DFT results

orthorhombic Nb5 Pd1 Ta1 Ti1 (Immm) / PET-MAD-S 1.6 (machine-learned potential) / ΔH_mix relative to Ta2Nb5Pd (I4/mmm) and Ti2Nb5Pd (I4/mmm) -0.968 meV per atom